First-principles data

When Ru(0001) with adsorbed CH3CO is calculated with rev-vdW-DF2, the minimum adsorbate–surface C–Ru distance is 2.01 Å, the minimum adsorbate–surface O–Ru distance is 2.12 Å, the maximum C-H bond length within the adsorbate is 1.10 Å, the carbon–carbon bond length in the adsorbate is 1.50 Å and the carbon–oxygen bond length in the adsorbate is 1.27 Å.